Task: estimate the PBEsol + Landauer transport result for the B interstitial at the (110) twin boundary of MnP-type NiSi (solute coverage 2.94 atoms/nm²) (remark: the same calculation in r2SCAN missed its lab check on pure metals' clean boundaries; may not be converged).
Answer: segregation-induced change in GB specific resistance -0.1 fΩ m², specific resistance 1.05 fΩ m², average reflection probability R 39.3 % and Landauer conductance divided by cross-sectional area 0.3737 ×10¹⁵ S/m²

Task: estimate the LAK + Landauer transport result for Sn at the Σ3 (112)[1-10] symmetric tilt grain boundary (coherent twin) in bcc Mo (substituting for Mo, 2.74 solute atoms per nm²) (remark: the same calculation in r2SCAN missed its lab check on pure metals' clean boundaries; may not be converged).
Answer: segregation-induced change in GB specific resistance 0.263 fΩ m², specific resistance 0.939 fΩ m², average reflection probability R 52.0 % and Landauer conductance divided by cross-sectional area 0.5537 ×10¹⁵ S/m²

Q: What does LDA + Landauer transport give for Mn at the grain boundary of a Σ7 (321)[-111] symmetric tilt bicrystal of fcc Rh (replacing Rh, 1.23 solute atoms per nm²) (remark: the same calculation in r2SCAN missed its lab check on pure metals' clean boundaries; what a magnetic solute adds depends strongly on the functional; may not be converged)?
A: The segregation-induced change in GB specific resistance is 0.027 fΩ m², the specific resistance is 0.532 fΩ m², the average reflection probability R is 55.0 % and the Landauer conductance divided by cross-sectional area is 1.034 ×10¹⁵ S/m².

Task: estimate the r2SCAN + Landauer transport result for interstitial H at the (112)[1-10] symmetric tilt grain boundary in C11b MoSi2 (solute coverage 1.22 atoms/nm²) (remark: this method missed its lab check on pure metals' clean boundaries; may not be converged; sensitive to the cell, as the crystal has few channels).
Answer: segregation-induced change in GB specific resistance -3.6 fΩ m², specific resistance 11.3 fΩ m², average reflection probability R 59.5 % and Landauer conductance divided by cross-sectional area 0.05268 ×10¹⁵ S/m²

Task: estimate the r2SCAN + Landauer transport result for Zn at the symmetric Σ9 (221)[1-10] tilt GB in Cu (fcc) (replacing Cu, 5.21 solute atoms per nm²) (remark: this method missed its lab check on pure metals' clean boundaries; may not be converged).
Answer: segregation-induced change in GB specific resistance 0.017 fΩ m², specific resistance 0.267 fΩ m², average reflection probability R 23.3 % and Landauer conductance divided by cross-sectional area 0.8739 ×10¹⁵ S/m²

Task: estimate the PBEsol + Landauer transport result for interstitial F at the Σ5 (310)[001] symmetric tilt grain boundary in CsCl-type RuAl (3.55 solute atoms per nm²) (remark: the same calculation in r2SCAN missed its lab check on pure metals' clean boundaries; may not be converged).
Answer: segregation-induced change in GB specific resistance -0.23 fΩ m², specific resistance 2.02 fΩ m², average reflection probability R 72.6 % and Landauer conductance divided by cross-sectional area 0.3599 ×10¹⁵ S/m²

Q: What does LAK + Landauer transport give for H at the (20-21)[1-210] symmetric tilt boundary in hexagonal close-packed Ru (interstitial, 1.39 solute atoms/nm²) (remark: the same calculation in r2SCAN missed its lab check on pure metals' clean boundaries; may not be converged)?
A: The segregation-induced change in GB specific resistance is 0.008 fΩ m², the specific resistance is 0.474 fΩ m², the average reflection probability R is 41.7 % and the Landauer conductance divided by cross-sectional area is 0.8779 ×10¹⁵ S/m².

Q: What does PBEsol + Landauer transport give for interstitial O at the Σ11 (113)[1-10] symmetric tilt grain boundary in L12 Al3Sc (solute coverage 0.9 atoms/nm²) (remark: the same calculation in r2SCAN missed its lab check on pure metals' clean boundaries; may not be converged)?
A: The segregation-induced change in GB specific resistance is -0.010 fΩ m², the specific resistance is 1.71 fΩ m², the average reflection probability R is 49.5 % and the Landauer conductance divided by cross-sectional area is 0.2901 ×10¹⁵ S/m².

Task: estimate the LAK + Landauer transport result for Sn substituting for Ni at the Σ3 (112)[1-10] symmetric tilt grain boundary in CsCl-type NiAl (4.98 solute atoms per nm²) (remark: the same calculation in r2SCAN missed its lab check on pure metals' clean boundaries; the solute changed the boundary's structure; may not be converged).
Answer: segregation-induced change in GB specific resistance 0.445 fΩ m², specific resistance 0.751 fΩ m², average reflection probability R 44.0 % and Landauer conductance divided by cross-sectional area 0.5858 ×10¹⁵ S/m²

Q: What does r2SCAN + Landauer transport give for B at the Σ11 (113) symmetric tilt boundary about [1-10] in fcc Ir (interstitial, 2.72 solute atoms/nm²) (remark: this method missed its lab check on pure metals' clean boundaries; may not be converged)?
A: The segregation-induced change in GB specific resistance is 0.005 fΩ m², the specific resistance is 0.289 fΩ m², the average reflection probability R is 37.1 % and the Landauer conductance divided by cross-sectional area is 1.282 ×10¹⁵ S/m².

Q: What does LAK + Landauer transport give for substitutional W on Si sites at the Σ11 (113)[1-10] STGB in fluorite CoSi2 (solute coverage 2.13 atoms/nm²) (remark: the same calculation in r2SCAN missed its lab check on pure metals' clean boundaries; may not be converged)?
A: The segregation-induced change in GB specific resistance is 2.23 fΩ m², the specific resistance is 4.29 fΩ m², the average reflection probability R is 77.4 % and the Landauer conductance divided by cross-sectional area is 0.1802 ×10¹⁵ S/m².